Computed values

When CF2 on GaN(10-10) with full OH coverage of the top Ga atoms and full H coverage of the top N atoms (one per atom) (coverage 1.01 per nm², intact) is calculated with r2SCAN+rVV10 (remark: at best metastable, as a reacted form is lower in r2SCAN+rVV10; a bond of the surface opens), the shortest interfacial C-Ga bond, adsorbate C to substrate Ga is 1.96 angstrom, the shortest interfacial C-N bond, adsorbate C to substrate N is 1.42 angstrom and the largest change in C–F bond distance upon adsorption is 0.095 angstrom.